Calculated properties

unsupported (110) slab of rutile TiO2 (space group P42/mnm) containing 6 cation layers, p(2×1), clean surfaces, 1 substitutional La at Ti sites with 1 F at O sites per 38 Å² cell, dopants in the surface cation layer
functional: LDA on r2SCAN+rVV10 geometries
remark: the same calculation in r2SCAN+rVV10 missed its lab check
segregation energy, E(La at site) − E(La at slab centre): -1.834 eV per La